Simulation summary

[ωB97M-V//ωB97X-D3(BJ)] dissociation of gaseous TaBr4⁺ into TaBr3 and Br⁺ (remark: not checked against measurements; a ground state's spin is unsure): D(0 K) = 8.36 eV
[ωB97M-V//ωB97X-D3(BJ)] gas-phase dissociation Ru(EtCp)(CO)2⁻ → Ru(CO)2⁻ + EtCp (remark: not checked against measurements): D(0 K) = 4.69 eV
[ωB97M-V//ωB97X-D3(BJ)] gas-phase dissociation SnMe(SiH3)⁺ (rearranged) → SnMe + SiH3⁺ (remark: not checked against measurements): D(0 K) = 3.14 eV
[ωB97M-V//ωB97X-D3(BJ)] gas-phase dissociation SnMeBr3⁻ → SnBr3 + CH3⁻ (remark: not checked against measurements): D(0 K) = 4.68 eV
[ωB97M-V//ωB97X-D3(BJ)] reaction ZrCl2(OH)⁺(g) → ZrCl2⁺(g) + OH(g) (remark: not checked against measurements): D(0 K) = 5.50 eV
[ωB97M-V//ωB97X-D3(BJ)] dissociation of GaH(AsH3)⁻ into Ga(AsH3) and H⁻ in the gas phase (remark: not checked against measurements): D(0 K) = 2.24 eV
[ωB97M-V//ωB97X-D3(BJ)] gas-phase dissociation SnH3(vinyl)⁺ (rearranged) → SnH3 + C2H3⁺ (remark: not checked against measurements): D(0 K) = 3.95 eV
[ωB97M-V//ωB97X-D3(BJ)] dissociation of gaseous TaOF3⁺ into TaF3 and O⁺ (remark: not checked against measurements): D(0 K) = 9.75 eV